With r2SCAN+U, we obtain for Ca2 Cl2 Cu2 Eu1 O4 (I4/mmm, no. 139) a Ca 3d projected DOS at the Fermi level (states/eV per Ca atom) of 0.017, a Eu 5d projected DOS at the Fermi level (states/eV per Eu atom) of 0.004, a Eu 4f projected DOS at the Fermi level (states/eV per Eu atom) of 4.63, a Cu 3d projected DOS at the Fermi level (states/eV per Cu atom) of 0.27, an O 2p projected DOS at the Fermi level (states/eV per O atom) of 0.14 and a Cl 3p projected DOS at the Fermi level (states/eV per Cl atom) of 0.004.
With r2SCAN, we obtain for Y5Sn2Ge2 (Cmce) an Y 4d projected DOS at the Fermi level (states/eV per Y atom) of 0.37, a Sn 5s projected DOS at the Fermi level (states/eV per Sn atom) of 0.010, a Sn 5p projected DOS at the Fermi level (states/eV per Sn atom) of 0.43, a Ge 4s projected DOS at the Fermi level (states/eV per Ge atom) of 0.011 and a Ge 4p projected DOS at the Fermi level (states/eV per Ge atom) of 0.20.
Calculations on Al1 Ir3 Sc4 (P4/mmm, no. 123) with r2SCAN yield a Sc 3d projected DOS at the Fermi level (states/eV per Sc atom) of 0.31, an Ir 5d projected DOS at the Fermi level (states/eV per Ir atom) of 0.27 and an Al 3p projected DOS at the Fermi level (states/eV per Al atom) of 0.15.
With r2SCAN, we obtain for Au5InTe (P4/mmm) an Au 5d projected DOS at the Fermi level (states/eV per Au atom) of 0.12, an In 5s projected DOS at the Fermi level (states/eV per In atom) of 0.16, an In 5p projected DOS at the Fermi level (states/eV per In atom) of 0.38, a Te 5s projected DOS at the Fermi level (states/eV per Te atom) of 0.016 and a Te 5p projected DOS at the Fermi level (states/eV per Te atom) of 0.70.
With r2SCAN, we obtain for NbVNiPt (Pmmm) a Nb 4d projected DOS at the Fermi level (states/eV per Nb atom) of 0.63, a V 3d projected DOS at the Fermi level (states/eV per V atom) of 1.11, a Ni 3d projected DOS at the Fermi level (states/eV per Ni atom) of 0.56 and a Pt 5d projected DOS at the Fermi level (states/eV per Pt atom) of 0.28.
Calculations on Al1 Ge2 La1 (Cmcm, no. 63) with r2SCAN yield a La 5d projected DOS at the Fermi level (states/eV per La atom) of 0.42, a La 4f projected DOS at the Fermi level (states/eV per La atom) of 0.13, an Al 3p projected DOS at the Fermi level (states/eV per Al atom) of 0.17, a Ge 4s projected DOS at the Fermi level (states/eV per Ge atom) of 0.054 and a Ge 4p projected DOS at the Fermi level (states/eV per Ge atom) of 0.24.
With r2SCAN, we obtain for Pt2 Zr1 (I4/mmm, no. 139) a Zr 4d projected DOS at the Fermi level (states/eV per Zr atom) of 0.74 and a Pt 5d projected DOS at the Fermi level (states/eV per Pt atom) of 0.18.
With r2SCAN+rVV10, we obtain for NbBS (P-3m1) a Nb 4d projected DOS at the Fermi level (states/eV per Nb atom) of 0.44, a B 2p projected DOS at the Fermi level (states/eV per B atom) of 0.046 and a S 3p projected DOS at the Fermi level (states/eV per S atom) of 0.097.
With r2SCAN, we obtain for Ge4 Sc5 (Pnma, no. 62) a Sc 3d projected DOS at the Fermi level (states/eV per Sc atom) of 0.55, a Ge 4s projected DOS at the Fermi level (states/eV per Ge atom) of 0.017 and a Ge 4p projected DOS at the Fermi level (states/eV per Ge atom) of 0.25.
Calculations on Ag16 Mg1 Sr2 (R3m, no. 160) with r2SCAN yield a Sr 4d projected DOS at the Fermi level (states/eV per Sr atom) of 0.49 and an Ag 4d projected DOS at the Fermi level (states/eV per Ag atom) of 0.041.
With r2SCAN, we obtain for Ca3 Cu2 Pd3 (Cmcm, no. 63) a Ca 3d projected DOS at the Fermi level (states/eV per Ca atom) of 0.28, a Pd 4d projected DOS at the Fermi level (states/eV per Pd atom) of 0.13 and a Cu 3d projected DOS at the Fermi level (states/eV per Cu atom) of 0.083.
With r2SCAN, we obtain for Ag4 Mg1 Sc1 (Cmmm, no. 65) a Sc 3d projected DOS at the Fermi level (states/eV per Sc atom) of 1.34 and an Ag 4d projected DOS at the Fermi level (states/eV per Ag atom) of 0.037.
With r2SCAN, we obtain for Rh6 V5 Zn1 (Immm, no. 71) a V 3d projected DOS at the Fermi level (states/eV per V atom) of 0.77, a Rh 4d projected DOS at the Fermi level (states/eV per Rh atom) of 0.26 and a Zn 3d projected DOS at the Fermi level (states/eV per Zn atom) of 0.015.
Calculations on Al1 Mn5 Zr1 (Pnma, no. 62) with r2SCAN yield a Zr 4d projected DOS at the Fermi level (states/eV per Zr atom) of 0.69, a Mn 3d projected DOS at the Fermi level (states/eV per Mn atom) of 0.47 and an Al 3p projected DOS at the Fermi level (states/eV per Al atom) of 0.16.
With r2SCAN, we obtain for CoIr8 (I4/mmm) a Co 3d projected DOS at the Fermi level (states/eV per Co atom) of 0.82 and an Ir 5d projected DOS at the Fermi level (states/eV per Ir atom) of 0.89.
Calculations on Pt2 Y3 (R-3, no. 148) with r2SCAN yield an Y 4d projected DOS at the Fermi level (states/eV per Y atom) of 1.36 and a Pt 5d projected DOS at the Fermi level (states/eV per Pt atom) of 0.16.
With r2SCAN, we obtain for Ag3 Au4 Ga1 (Immm, no. 71) an Ag 4d projected DOS at the Fermi level (states/eV per Ag atom) of 0.045, an Au 5d projected DOS at the Fermi level (states/eV per Au atom) of 0.085, a Ga 4s projected DOS at the Fermi level (states/eV per Ga atom) of 0.10 and a Ga 4p projected DOS at the Fermi level (states/eV per Ga atom) of 0.46.
Calculations on Cu3 O7 Sr2 Y1 (Pmmm, no. 47) with r2SCAN yield a Sr 4d projected DOS at the Fermi level (states/eV per Sr atom) of 0.013, an Y 4d projected DOS at the Fermi level (states/eV per Y atom) of 0.009, a Cu 3d projected DOS at the Fermi level (states/eV per Cu atom) of 0.34 and an O 2p projected DOS at the Fermi level (states/eV per O atom) of 0.16.
With r2SCAN, we obtain for Ti1 V2 W5 (I4/mmm, no. 139) a Ti 3d projected DOS at the Fermi level (states/eV per Ti atom) of 1.00, a V 3d projected DOS at the Fermi level (states/eV per V atom) of 0.87 and a W 5d projected DOS at the Fermi level (states/eV per W atom) of 0.66.
Calculations on Ge4 Ni2 Pt1 (R-3m, no. 166) with r2SCAN yield a Ni 3d projected DOS at the Fermi level (states/eV per Ni atom) of 0.31, a Pt 5d projected DOS at the Fermi level (states/eV per Pt atom) of 0.21, a Ge 4s projected DOS at the Fermi level (states/eV per Ge atom) of 0.062 and a Ge 4p projected DOS at the Fermi level (states/eV per Ge atom) of 0.24.
With r2SCAN, we obtain for C3 Hf2 Ta1 (Pnma, no. 62) a Hf 5d projected DOS at the Fermi level (states/eV per Hf atom) of 0.19, a Ta 5d projected DOS at the Fermi level (states/eV per Ta atom) of 0.39 and a C 2p projected DOS at the Fermi level (states/eV per C atom) of 0.15.
With r2SCAN, we obtain for Fe2 Pd1 Rh5 (I4/mmm, no. 139) a Fe 3d projected DOS at the Fermi level (states/eV per Fe atom) of 0.35, a Rh 4d projected DOS at the Fermi level (states/eV per Rh atom) of 0.82 and a Pd 4d projected DOS at the Fermi level (states/eV per Pd atom) of 0.37.
With r2SCAN, we obtain for Ce5 N8 Y3 (R-3m, no. 166) a Ce 5d projected DOS at the Fermi level (states/eV per Ce atom) of 0.24, a Ce 4f projected DOS at the Fermi level (states/eV per Ce atom) of 1.93, an Y 4d projected DOS at the Fermi level (states/eV per Y atom) of 0.23 and a N 2p projected DOS at the Fermi level (states/eV per N atom) of 0.033.
With r2SCAN, we obtain for Ir1 Ni2 Ta2 (P4/mbm, no. 127) a Ta 5d projected DOS at the Fermi level (states/eV per Ta atom) of 0.33, a Ni 3d projected DOS at the Fermi level (states/eV per Ni atom) of 0.22 and an Ir 5d projected DOS at the Fermi level (states/eV per Ir atom) of 0.12.
With r2SCAN, we obtain for Ag2 In2 La1 (I4/mmm, no. 139) a La 5d projected DOS at the Fermi level (states/eV per La atom) of 1.13, a La 4f projected DOS at the Fermi level (states/eV per La atom) of 0.099, an Ag 4d projected DOS at the Fermi level (states/eV per Ag atom) of 0.064, an In 5s projected DOS at the Fermi level (states/eV per In atom) of 0.057 and an In 5p projected DOS at the Fermi level (states/eV per In atom) of 0.55.
Calculations on As3 Ba1 Ni4 (P4/mmm, no. 123) with r2SCAN yield a Ba 5d projected DOS at the Fermi level (states/eV per Ba atom) of 0.25, a Ni 3d projected DOS at the Fermi level (states/eV per Ni atom) of 0.74, an As 4s projected DOS at the Fermi level (states/eV per As atom) of 0.028 and an As 4p projected DOS at the Fermi level (states/eV per As atom) of 0.43.
With r2SCAN, we obtain for HfP (hafnium phosphide) (R3m, no. 160) a Hf 5d projected DOS at the Fermi level (states/eV per Hf atom) of 0.28 and a P 3p projected DOS at the Fermi level (states/eV per P atom) of 0.020.
Calculations on Mg1 Ra1 Si1 (P4/nmm, no. 129) with r2SCAN yield a Ra 6d projected DOS at the Fermi level (states/eV per Ra atom) of 0.082 and a Si 3p projected DOS at the Fermi level (states/eV per Si atom) of 0.16.
With r2SCAN, we obtain for Ag3 Au2 Sc3 (P-62m, no. 189) a Sc 3d projected DOS at the Fermi level (states/eV per Sc atom) of 0.89, an Ag 4d projected DOS at the Fermi level (states/eV per Ag atom) of 0.048 and an Au 5d projected DOS at the Fermi level (states/eV per Au atom) of 0.046.
Calculations on Fe4 Ni1 Rh1 (C2/m, no. 12) with r2SCAN yield a Fe 3d projected DOS at the Fermi level (states/eV per Fe atom) of 0.72, a Ni 3d projected DOS at the Fermi level (states/eV per Ni atom) of 0.95 and a Rh 4d projected DOS at the Fermi level (states/eV per Rh atom) of 0.33.
Calculations on MgZr2Zn (P4mm) with r2SCAN yield a Zr 4d projected DOS at the Fermi level (states/eV per Zr atom) of 1.11 and a Zn 3d projected DOS at the Fermi level (states/eV per Zn atom) of 0.010.
With r2SCAN, we obtain for Fe2 Ge1 Pt5 (Pbam, no. 55) a Fe 3d projected DOS at the Fermi level (states/eV per Fe atom) of 1.03, a Pt 5d projected DOS at the Fermi level (states/eV per Pt atom) of 0.32, a Ge 4s projected DOS at the Fermi level (states/eV per Ge atom) of 0.077 and a Ge 4p projected DOS at the Fermi level (states/eV per Ge atom) of 0.17.